Calculated properties

Within r2SCAN shifted to the HSE06 gap, K3Pu2S6Ti [#12] is found to have a refractive index at 589 nm normal to the ab plane of 2.21, a 589 nm refractive index along an indicatrix axis inclined at 28° to a of 3.21 and a principal refractive index at 589 nm (28° from b) of 3.46.
Within r2SCAN+rVV10 shifted to the HSE06 gap, C13H8AgF3N2O3S2 [#2] is found to have a 589 nm refractive index along an indicatrix axis inclined at 33° to a of 1.58, a principal refractive index at 589 nm (32° from b) of 1.94 and a 589 nm refractive index along an indicatrix axis inclined at 57° to a of 2.15.
Within r2SCAN shifted to the HSE06 gap, ordered Cd0.5Zn0.5S [#122] is found to have a refractive index for 589 nm light polarised normal to the c axis of 2.43 and an index of refraction along c at a wavelength of 589 nm of 2.41.
Within r2SCAN+rVV10 shifted to the HSE06 gap, Eu8(CN)(CN2)3I9 [P3m1] is found to have a refractive index for 589 nm light polarised normal to the c axis of 2.15 and an index of refraction along c at a wavelength of 589 nm of 2.16.
BiCsGeI6 [#149] was studied in r2SCAN shifted to the HSE06 gap + spin-orbit coupling, where its refractive index for 589 nm light polarised normal to the c axis equals 2.84 and its index of refraction along c at a wavelength of 589 nm equals 2.54.
C10H8N2O5 [#46] was studied in r2SCAN+rVV10 shifted to the HSE06 gap, where its refractive index for 589 nm light polarised parallel to the a-axis equals 1.50, its refractive index nb at 589 nm equals 2.07 and its index of refraction along c at a wavelength of 589 nm equals 2.11.
Within r2SCAN+rVV10 shifted to the HSE06 gap, As3SbSe6 [#11] is found to have an index of refraction along c at a wavelength of 589 nm of 3.90, a RI (589 nm, ⊥ bc plane) of 5.17 and a refractive index nb at 589 nm of 5.28.
Within r2SCAN shifted to the HSE06 gap, H6MgNiRb2 [#164] is found to have a refractive index for 589 nm light polarised normal to the c axis of 1.87 and an index of refraction along c at a wavelength of 589 nm of 2.11.
Within r2SCAN shifted to the HSE06 gap, CuMg30O32Zn [#123] is found to have a refractive index for 589 nm light polarised normal to the c axis of 1.67 and an index of refraction along c at a wavelength of 589 nm of 1.70.
Within r2SCAN shifted to the HSE06 gap, H4LuNO7P2 [#14] is found to have a 589 nm refractive index along an indicatrix axis inclined at 22° to a of 1.57, a refractive index nb at 589 nm of 1.58 and a principal refractive index at 589 nm (axis inclined 40° to c) of 1.59.
Within r2SCAN+rVV10 shifted to the HSE06 gap, Bi2ClGaSe4 [#12] is found to have a principal refractive index at 589 nm (axis nearly normal to the ab plane) of 3.73, a 589 nm refractive index along an indicatrix axis inclined at 4° to a of 4.25 and a refractive index nb at 589 nm of 4.27.
Within r2SCAN shifted to the HSE06 gap + spin-orbit coupling, BaBiF7Zn [#14] is found to have a 589 nm refractive index along an indicatrix axis inclined at 18° to a of 1.66, a principal refractive index at 589 nm (axis inclined 21° to c) of 1.68 and a refractive index nb at 589 nm of 1.69.
BiLiS3Sr [#11] was studied in r2SCAN shifted to the HSE06 gap, where its 589 nm refractive index along an indicatrix axis inclined at 34° to a equals 2.80, its principal refractive index at 589 nm (axis inclined 47° to c) equals 2.92 and its refractive index nb at 589 nm equals 2.94.
Within r2SCAN+rVV10 shifted to the HSE06 gap, Cl4FInK2 [#123] is found to have a refractive index for 589 nm light polarised normal to the c axis of 1.66 and an index of refraction along c at a wavelength of 589 nm of 1.59.
Within r2SCAN+U shifted to the HSE06 gap, Fe4NiO8Zn [#160] is found to have a refractive index for 589 nm light polarised normal to the c axis of 2.31 and an index of refraction along c at a wavelength of 589 nm of 2.24.
Within r2SCAN+U shifted to the HSE06 gap, F6MoSr [#148] is found to have a refractive index for 589 nm light polarised normal to the c axis of 1.51 and an index of refraction along c at a wavelength of 589 nm of 1.54.
Within r2SCAN+U+rVV10 shifted to the HSE06 gap, CdCl2-type NiCl2 [R-3m] is found to have a refractive index for 589 nm light polarised normal to the c axis of 1.99 and an index of refraction along c at a wavelength of 589 nm of 1.91.
Within r2SCAN+rVV10 shifted to the HSE06 gap, K2Np3S8Sn [#160] is found to have a refractive index for 589 nm light polarised normal to the c axis of 2.93 and an index of refraction along c at a wavelength of 589 nm of 2.40.
Within r2SCAN+rVV10 shifted to the HSE06 gap, Er2Se6TbTl3 [#12] is found to have a refractive index for 589 nm light polarised parallel to the a-axis of 2.94, a refractive index nb at 589 nm of 2.94 and a refractive index at 589 nm normal to the ab plane of 3.08.
NiO9S3 [#9] was studied in r2SCAN+U shifted to the HSE06 gap, where its principal refractive index at 589 nm (axis inclined 25° to c) equals 1.63, its refractive index nb at 589 nm equals 1.68 and its 589 nm refractive index along an indicatrix axis inclined at 61° to a equals 1.75.
Within r2SCAN shifted to the HSE06 gap, Cd3P3Pr [#194] is found to have a refractive index for 589 nm light polarised normal to the c axis of 4.31 and an index of refraction along c at a wavelength of 589 nm of 4.41.
Within r2SCAN shifted to the HSE06 gap + spin-orbit coupling, Bi2S3 [#166] is found to have a refractive index for 589 nm light polarised normal to the c axis of 5.10 and an index of refraction along c at a wavelength of 589 nm of 4.32.
N2S3Y4 [#12] was studied in r2SCAN shifted to the HSE06 gap, where its refractive index at 589 nm normal to the ab plane equals 2.48, its refractive index for 589 nm light polarised parallel to the a-axis equals 2.51 and its refractive index nb at 589 nm equals 2.52.
Cs2AsOF5 [I4mm] was studied in r2SCAN shifted to the HSE06 gap, where its refractive index for 589 nm light polarised normal to the c axis equals 1.48 and its index of refraction along c at a wavelength of 589 nm equals 1.50.